Calculated properties

Formula; System; Theory; WBI(Sn–O_leaving); IAO-derived charge of the tin center [e]; IAO atomic charge on the departing O atom [e]; Wiberg bond index of the newly formed Sn–Cl bond
intermediate (IM) on the aqueous-phase pathway for Sn–O bond breaking by HCl in the Sn(OH)-OSnOH cluster model of SnO; "3 further explicit waters, etchant at 1 mol/L, its parts already together, a path on which the metal first binds the new group; at this point: with the bond whole and a new group other than water on the metal"; ωB97M-V/SMD//B3LYP-D4; 0.46; 1.03; -0.86; 0.61